| crystal | case | theory | zero-point correction to E_ads before reaction [eV] | ZPE(separated products) − ZPE(separated reactants) [eV] |
|---|---|---|---|---|
| 4H-SiC(0001) with H on all other sites | reaction H(g) + SiH3* → SiH2* + H2(g) (abstraction by a radical) at a surface Si atom, H on an adjacent Si, 0.98 nm² surface cell | r2SCAN+rVV10 | 0.00 | 0.01 |